| Crystal | Space group | Case | Theory | Remark | Result |
|---|---|---|---|---|---|
| gaseous AlCl3 | - | name: aluminium trichloride | binary-encounter-Bethe (BEB) theory on Hartree-Fock orbitals with an ωB97M-V threshold | not checked against measurements | total electron-impact ionization cross section at 12 eV 0.0108 Å²; total electron-impact ionization cross section at 15 eV 0.960 Å²; total electron-impact ionization cross section at 20 eV 3.94 Å²; total electron-impact ionization cross section at 30 eV 7.78 Å²; total electron-impact ionization cross section at 50 eV 10.8 Å²; total electron-impact ionization cross section at 70 eV 11.3 Å² |
| adsorbed Nb cluster of size n = 4 on Ru(0001) | - | lowest-lying isomer found, unreacted with the support | PBEsol | the same calculation in r2SCAN+rVV10 missed its lab check | cluster binding energy per atom vs. separated adatoms on the surface (positive = bound) -0.12 eV; E_(N−1) + E<sub>1</sub> − E<sub>N</sub> (adsorbed clusters and isolated adatom) -0.27 eV; formation energy per atom relative to the bulk metal 0.17 eV; reaction energy for dissociation into adsorbed fragments of 2 and 2 atoms -0.16 eV |
| aqueous [Zr(NO3)(OH)3(H2O)2] | - | octahedral, singlet, ligand bound by 1 O; ligand, in any protonation state: nitrate | B3LYP-D4/C-PCM with 12 explicit outer waters | - | ⟨r(Zr–O_lig)⟩ 2.319 Å; mean zirconium–oxygen distance for coordinated OH⁻ 1.989 Å; d<sub>avg</sub>(Zr–OH₂) 2.322 Å; no. of H-bonds donated to outer H₂O 6; number of hydrogen bonds accepted from outer-sphere water molecules 7 |
| gaseous CH3C(CH2)OH | - | 10 Pa in 100 Pa of N2 | unimolecular rate theory on ωB97M-V//PBE0-D3(BJ) | this method missed its lab check on main-group rates; faster routes may be missing | log10 of an upper bound on the total one-step unimolecular decomposition rate in s⁻¹ at 100 °C -31.8; log10 of an upper bound on the total one-step unimolecular decomposition rate in s⁻¹ at 200 °C -21.7; log10 of an upper bound on the total one-step unimolecular decomposition rate in s⁻¹ at 300 °C -15.0; log10 of an upper bound on the total one-step unimolecular decomposition rate in s⁻¹ at 400 °C -10.2; lower-limit temperature for total one-step unimolecular decomposition at 0.01 s⁻¹ 690 °C |
| In-Ga-Zn oxide (amorphous, 5:1:6 metal atomic ratio) | - | Ga atom (neighbours O at 1.85, 1.94, 2.05 and 2.10 Å; H at 1.59 Å; nearest metal Zn at 3.14 Å; 1.59 Å from the defect) at interstitial H (charge -1; as H on metal; nearest metals Ga at 1.6 Å, Ga at 2.4 Å, Zn at 2.4 Å, Zn at 2.9 Å and In at 3.2 Å) | HSE06 on r²SCAN geometries | such values missed their lab check; a learned potential made the glass; usually not the lowest form at this charge | C_Q(⁷¹Ga) -31.9 MHz; asymmetry η<sub>Q</sub> of the quadrupole coupling tensor 0.11 |
| the aqueous cleavage of the Si-N bond of Si(OH)3-NHSiH3 (a cluster model of silicon nitride) by water (helped by HF) | - | 3 further explicit waters, etchant at 1 mol/L, associative path | r²SCAN-D4/SMD//B3LYP-D4 | this method missed its lab check | Gibbs free energy of the reactant complex relative to the separated reactants at 25 °C 13.4 kJ mol⁻¹; ΔG of TS1 for Si-O bond formation at 25 °C with respect to the separate reactants 43.7 kJ mol⁻¹; Gibbs energy of the addition intermediate at 25 °C measured from the isolated reactants 23.6 kJ mol⁻¹; G(product complex) − G(separated reactants) at 25 °C -35.6 kJ mol⁻¹ |
| Si(CH3)(OH)(a) → SiCH3(a) + OH(a) on the tungsten (110) surface | - | - | optB88-vdW//rev-vdW-DF2 | the same calculation in rev-vdW-DF2 missed its lab check | activation energy from the adsorbed reactant 0.18 eV |
| InAs | F-43m | Tl substituting for In at the (110) antiphase boundary, with an in-plane translation away from the ideal structure, q = 0 | r2SCAN | not checked against measurements | E<sub>seg</sub> at the site nearest the fault plane, negative for binding -0.257 eV |
| Ge-H bond cleavage in GeH(SiH<sub>3</sub>)<sub>2</sub>-H (a cluster model of SiGe) by F⁻ in aqueous solution | - | 3 extra explicit H2O, [etchant] = 1 M, direct route, no adduct | LC-ωPBE-D3(BJ)/SMD//B3LYP-D4 | this method missed its lab check; the change with temperature is unreliable; ωB97M-V's barriers for Ge and SiGe are far above those from measured etch rates | common logarithm of the transition-state theory (TST) rate per bond per second in 1 molar etchant at 80 °C -17.2 |
| the gas-phase ion-pair formation e⁻ + TaCl(NMe2) → Ta(NMe2)⁺ + Cl⁻ + e⁻ | - | - | ωB97M-V//ωB97X-D3(BJ) | not checked against measurements; a ground state's spin is unsure; spin-contaminated | thermodynamic threshold (T = 0 K) 8.14 eV |
| gaseous Zn(OMe) | - | name: methoxozinc | ωB97M-V//ωB97X-D3(BJ) | - | change in anion energy upon geometry optimization from the neutral structure -0.14 eV |
| the gas-phase dissociation CuBr2 → CuBr + Br | - | - | r²SCAN-D4//ωB97X-D3(BJ) | not checked against measurements; the double hybrid and the other functionals disagree | 0 K bond dissociation energy 2.80 eV |